Computed values

DFT-r2SCAN run on RhNiGe4 [C2/m] finished: density of states within about 0.4 eV of the Fermi energy = 0.350 states/eV per atom